Simulation summary

PET-MAD-S 1.6 (machine-learned potential) run on Y5ScN6 [C2/m, no. 12] finished: formation energy = -2.0 eV/atom
HISS run on KInC2O6 [R-3, no. 148], (0001) in-plane biaxial strain of +0.8% finished: calculated smallest direct gap = 7.179 eV, energy relative to the unstrained cell = 0.661 meV/atom, mean in-plane stress, positive in tension = 1.015 GPa